First-principles data

With r2SCAN ΔSCF on r2SCAN+rVV10 geometries, we obtain for an F atom (bonded to C; one of 3 alike) of intact adsorbed CF3COOH on monoclinic HfO2(-111) fluorinated to 18.3 F atoms/nm² (coverage 0.76 per nm²) (remark: its lab check passed, but had no case like this; the surface is metastable, as it has a lower form; a bond of the surface opens) a core-level F 1s binding energy (from the vacuum level of the adsorbate-free surface, calibrated to one measured line) of 694.49 eV. Calculations on an F atom (bonded to H, and to Zr of the surface; donating an H bond to O) of intact adsorbed HF on bare monoclinic ZrO2(-111) (coverage 0.75 per nm²) with PBEsol ΔSCF on r2SCAN+rVV10 geometries (remark: its lab check passed, but had no case like this; at best metastable, as a reacted form is lower) yield a core-level F 1s binding energy (from the vacuum level of the adsorbate-free surface, calibrated to one measured line) of 690.95 eV. With HSE06 ΔSCF on r2SCAN+rVV10 geometries, we obtain for an F atom (bonded to Si of the surface; F-surface Si 1.57 Å) of the adsorbed product of the step WF5* → WF4* + F* (earlier: WF6 dissociates at its bond to F) on bare β-Si3N4(0001) (coverage 0.67 per nm²) (remark: its lab check passed, but had no case like this; the surface is metastable, as it has a lower form; the product may have lower forms) a core-level F 1s binding energy (from the vacuum level of the adsorbate-free surface, calibrated to one measured line) of 690.73 eV. Calculations on a surface F atom (bonded to Al, and to Zn of the adsorbate; 0.1 Å below the adsorbate-free surface's top heavy atom) beside intact adsorbed ZnEt2 on AlN(0001), with three F for every four top Al atoms (coverage 1.00 per nm²) with HSE06 ΔSCF on r2SCAN+rVV10 geometries (remark: its lab check passed, but had no case like this; the slab has an unscreened polarization field; the slab's own field lowers the top's lines by roughly 0.55 eV against the substrate's; at best metastable, as a reacted form is lower; a bond of the surface opens) yield a core-level F 1s binding energy (from the vacuum level of the adsorbate-free surface, calibrated to one measured line) of 691.67 eV.